DFT results

We ran r²SCAN+SOC on Zn2ZrGe2 [Cmcm] and found that its calculated band-gap energy is 0.00 eV.
When the (110) F4O2Rb2Te surface [C2/m, no. 12] (15.6 Å thick film) is calculated with HISS, the calculated band-gap energy is 6.23 eV.
We ran HSE on LiF2H [R-3m] and found that its calculated band-gap energy is 10.59 eV.
When the (110) surface of NiCuAl [I4mm] (6.2 Å film) is calculated with LDA, the calculated band-gap energy is 0.00 eV.
We ran HSE12s on the (100) surface of Cd3Zn2S5 [Imm2] (4.0 Å film) and found that its calculated band-gap energy is 3.40 eV.
When Ca2CdMgP4Sr2 [Cm, no. 8] is calculated with LDA, the calculated band-gap energy is 1.05 eV.
When AuS3ThTl [Cmcm, no. 63] is calculated with WC, the calculated band-gap energy is 1.54 eV.
When a slab cut parallel to the (11-20) plane of Cs4H5K (slab thickness of about 9 Å, indexed in the ordered cell, Cs atoms nearest the surface replaced with Rb) is calculated with HSE, the calculated band-gap energy is 3.11 eV.